Computed values

| crystal | theory | remark | result |
|---|---|---|---|
| ZnSe<sub>0.75</sub>Te<sub>0.25</sub>/Si<sub>0.09375</sub>Ge<sub>0.90625</sub> heterostructure on Ge(110) | HSE06 with spin–orbit coupling | - | hole barrier from ZnSe<sub>0.75</sub>Te<sub>0.25</sub> into Si<sub>0.09375</sub>Ge<sub>0.90625</sub> -1.067 eV; calculated energy gap of ZnSe<sub>0.75</sub>Te<sub>0.25</sub> 1.953 eV; calculated energy gap of Si<sub>0.09375</sub>Ge<sub>0.90625</sub> 0.749 eV |
| β-Ga<sub>2</sub>O<sub>3</sub>/β-Al<sub>0.5</sub>In<sub>0.5</sub>GaO<sub>3</sub> heterostructure on β-Al<sub>0.5</sub>In<sub>0.5</sub>GaO<sub>3</sub>(001) | a dielectric-dependent hybrid with spin–orbit coupling | this method failed a lab check: barrier for holes | hole barrier from β-Ga<sub>2</sub>O<sub>3</sub> into β-Al<sub>0.5</sub>In<sub>0.5</sub>GaO<sub>3</sub> -0.122 eV |